ScIn3C3 [P63/mmc, #194], on the lattice of ScGa3C3; HSE06; computed band gap: 1.39 eV